First-principles data

When monoclinic scandium aluminate [C2/m] (+4.5% biaxial (001) strain at constant perpendicular cell length) is calculated with rigid-ion Morse (force field), the energy relative to the unstrained cell is 53.88 meV/atom and the mean in-plane stress, positive in tension is 15.74 GPa.
When rhombohedral NiRu [R-3m] (+2.4% (0001) biaxial strain) is calculated with CHGNet 0.3.0 (machine-learned potential), the energy relative to the unstrained cell is 15.32 meV/atom and the mean in-plane stress, positive in tension is 7.848 GPa.
When tetragonal ThOs2Si2 [I4/mmm] (+1.5% axial strain in the [001] direction) is calculated with SevenNet-0 (machine-learned potential), the energy relative to the unstrained cell is 1.705 meV/atom and the uniaxial stress, positive in tension is 2.100 GPa.
When SiO2 [Pna21] (-1.5% uniaxial strain along [001]) is calculated with Tersoff (force field), the energy relative to the unstrained cell is 1.010 meV/atom and the uniaxial stress, positive in tension is -1.361 GPa.
When spinel manganese dioxide (-2.25% (001) biaxial strain) is calculated with CHGNet 0.3.0+D3(BJ) (machine-learned potential), the energy relative to the unstrained cell is 3.916 meV/atom and the mean in-plane stress, positive in tension is -2.544 GPa.
We ran optB88-vdW on orthorhombic In2TeS [Ima2] (+4.5% [100]/[010] shear strain) and found that its energy relative to the unstrained cell is 2.043 meV/atom and its shear stress is 0.469 GPa.
We ran DFT (PBE) on cubic HfNiGe [F-43m] (+1% (001) biaxial strain) and found that its energy relative to the unstrained cell is 2.679 meV/atom and its mean in-plane stress, positive in tension is 2.627 GPa.
We ran PET-OMat-S (machine-learned potential) on monoclinic GaAlAs2 [Cm] (+2% biaxial (001) strain at constant perpendicular cell length) and found that its energy relative to the unstrained cell is 8.663 meV/atom and its mean in-plane stress, positive in tension is 2.796 GPa.